First-principles data

When the Ti-doped Σ5 (001) twist grain boundary of fcc Cu (substituting for Cu, 3.13 solute atoms per nm²) is calculated with DFT (r2SCAN) (remark: the functionals differ on the solute's moment), the magnetic moment of the Ti impurity is 0.55 μ_B.